crystal  space group  system  method  result
moganite-type aluminium phosphate  -  at a temperature of 300 K  r²SCAN  phonon thermal conductivity (κ_ph) 4.9 W/(m K); isotope-pure lattice thermal conductivity (LTC) 4.9 W/(m K); lattice thermal conductivity of a polycrystal with 100 nm grains 3.7 W/(m K); lattice thermal diffusivity α_L 2.5 mm²/s; C_v-weighted anharmonic phonon linewidth as % of frequency 1.6
SnO(SeO3)  Ima2, #46  at a temperature of 300 K  r²SCAN  κ_L along a 3.6 W/(m K); b-axis lattice thermal conductivity 1.4 W/(m K); lattice thermal conductivity κ_l in the c direction 2.5 W/(m K)
BaSr(CO3)2  C2/c, #15  at a temperature of 300 K  r²SCAN  phonon thermal conductivity (κ_ph) 1.5 W/(m K); isotope-pure lattice thermal conductivity (LTC) 1.6 W/(m K); lattice thermal conductivity of a polycrystal with 100 nm grains 1.3 W/(m K); lattice thermal diffusivity α_L 0.82 mm²/s; C_v-weighted anharmonic phonon linewidth as % of frequency 4.0